DFT results

compound; space group; system; theory; remark; magnetization M [Bohr magnetons per atom]
IrNi3; P4/mmm; (110) surface, 7.3 Å film; HSE06; doubtful: the cells may be in different spin or electronic states, so their differences needn't come from the stated change; 1.0
ε-FeSi(001) surface; -; slab thickness = 4.4 Å; HSE06; -; 1.1
tetragonal Cs2RuF2Br4; I4/mmm, tetragonal; -; HSE06; -; 0.2
RuCo4Ni3; Pmm2; (110) surface, 4.1 Å film; PBEsol; -; 1.1